monoclinic Ga6TeSe5 in Cm
functional: DFT (LDA)
effective mass of electrons: 0.10 m_0

CsRbNa2Be2F8 in P3
functional: MS2
effective mass of electrons: 0.60 m_0

rhombohedral ScGa3O6 in R3
functional: DFT-PBEsol
effective mass of electrons: 0.31 m_0

orthorhombic WMoSe4 in Pmma, sheet, 1-layer
functional: GLLB-SC
remark: doubtful
effective mass of electrons: 0.48 m_0

rhombohedral CsMgBr3 in R-3m
functional: DFT-PBEsol
effective mass of electrons: 0.35 m_0

beta-V2O5 in P21/m
functional: DFT-r2SCAN
remark: doubtful
effective mass of electrons: 1.10 m_0

monoclinic Pb6TeS2Se3 in Cm
functional: DFT-PBE
remark: doubtful
effective mass of electrons: 0.19 m_0

HfZrW2N4O4 in P1
functional: DFT-PBEsol
effective mass of electrons: 0.92 m_0

trigonal AlIn5P6 in P31m
functional: PBE+D3
effective mass of electrons: 0.08 m_0

orthorhombic Tl4SeS3 in Fmm2
functional: DFT-r2SCAN
effective mass of electrons: 0.29 m_0

2H-WSSe in P63mc, sheet, N = 3 layers
functional: PBE+D3(BJ)
effective mass of electrons: 0.61 m_0

rhombohedral Sn3S2Se4 in R3
functional: DFT-r2SCAN
effective mass of electrons: 0.31 m_0

monoclinic SO6I2 in C2/c, sheet, N = 2 layers
functional: PBE+D3(BJ)
effective mass of electrons: 0.43 m_0

monoclinic Sn2GeSiO8 in P2/m
functional: rVV10
effective mass of electrons: 0.21 m_0

monoclinic WMoSeTe3 in P21/m, sheet, N = 2 layers
functional: rev-vdW-DF2
remark: doubtful
effective mass of electrons: 0.59 m_0

monoclinic Ge2AsP in Cm
functional: PBE+D3
effective mass of electrons: 0.13 m_0